PET-OMat-S (machine-learned potential) gives the (110) HfMn2Ti3 surface (P4/mmm) (8.5 Å slab) a surface formation energy of 1.81 J m-2.

BEEF-vdW predicts that substitutional carbon on the germanium site (C_Ge) in GeSi6Sn (Pmm2) (1 of 4 replaced) has a substitution energy of 1.64 eV.